{"compound": "Mg4VO5", "space_group": "R-3m", "system": "temperature: 300", "method": "r2SCAN+U", "share of the heat-carrying phonons' scattering that is by four-phonon collisions in r2SCAN+U at 300 K [%]": 11.32, "free path beyond which half of the heat is carried at 300 K by the Boltzmann equation in r2SCAN+U [nm]": 22.6}